Zr₃InB [Pm-3m]
functional: r²SCAN
signed distance to the hull of all other phases (positive above): 39 meV/atom
DOS at EF: 0.55 per eV per atom

AgReO₄ [Cmcm]
functional: r²SCAN
signed distance to the hull of all other phases (positive above): 23 meV/atom

Ga3SbSe2Br2 [Imm2]
functional: HSE
signed distance to the hull of all other phases (positive above): 28 meV/atom

Li₂VO₃ [C2/m]
functional: r²SCAN+U
signed distance to the hull of all other phases (positive above): 25 meV/atom

Cs₂SrCdBr₆ [P-3m1]
functional: r²SCAN+rVV10
signed distance to the hull of all other phases (positive above): 34 meV/atom

ThCo₂B₂ [I4/mmm]
functional: r²SCAN
signed distance to the hull of all other phases (positive above): -57 meV/atom
DOS at EF: 0.33 per eV per atom

Ba6AgInN2 [P-6m2]
functional: r²SCAN
signed distance to the hull of all other phases (positive above): 16 meV/atom
DOS at EF: 0.66 per eV per atom

Hg₂GeS₄ [P-42m]
functional: r²SCAN
signed distance to the hull of all other phases (positive above): 27 meV/atom